Computed values

tetragonal Al3FeIr2 (P4/mmm, no. 123)
functional: MACE-MPA-0 (machine-learned potential)
Hill shear modulus: 125.5 GPa
modulus of elasticity (Hill average): 318.8 GPa
C11: 377.3 GPa
C12: 150.1 GPa
C13: 158.2 GPa
C33: 392.4 GPa

tetragonal Al2MgSe4 (I-42m, no. 121)
functional: DFT-PBEsol
Hill shear modulus: 17.93 GPa
modulus of elasticity (Hill average): 46.57 GPa
C11: 59.32 GPa
C12: 46.06 GPa
C13: 24.70 GPa

Ga2AlNP2 (Imm2)
functional: PET-OMAD-S+D3(BJ) (machine-learned potential)
Hill shear modulus: 57.48 GPa
modulus of elasticity (Hill average): 147.2 GPa
Poisson's ratio from the Hill-averaged bulk and shear moduli: 0.280
hardness (Vickers, empirical estimate): 8.680 GPa
longitudinal wave speed c_L in a polycrystal: 6.739 km s⁻¹
polycrystalline transverse sound velocity: 3.724 km s⁻¹

tetragonal Co2NiTa (P4/mmm, no. 123)
functional: PET-OMat-S (machine-learned potential)
Hill shear modulus: 115.5 GPa
modulus of elasticity (Hill average): 295.1 GPa
C11: 326.7 GPa
C12: 151.8 GPa
C13: 177.4 GPa
C33: 325.6 GPa

monoclinic HfMnTi4 (C2/m, no. 12)
functional: MACE-MPA-0 (machine-learned potential)
Hill shear modulus: 56.42 GPa
modulus of elasticity (Hill average): 149.2 GPa
Poisson's ratio from the Hill-averaged bulk and shear moduli: 0.323
longitudinal wave speed c_L in a polycrystal: 5.511 km s⁻¹
polycrystalline transverse sound velocity: 2.821 km s⁻¹
elastic Debye temperature θ_D: 368.9 K

rhombohedral Mo2Ta5 (R-3m, no. 166)
functional: EAM (force field)
Hill shear modulus: 79.66 GPa
modulus of elasticity (Hill average): 211.8 GPa
C11: 322.0 GPa
C12: 156.7 GPa
C13: 142.1 GPa
C33: 333.2 GPa

ScTaMo4 (F-43m)
functional: PET-MAD-S 1.6 (machine-learned potential)
Hill shear modulus: 67.03 GPa
modulus of elasticity (Hill average): 176.2 GPa
C11: 251.4 GPa
C12: 111.7 GPa
C44: 65.21 GPa
Poisson's ratio from the Hill-averaged bulk and shear moduli: 0.314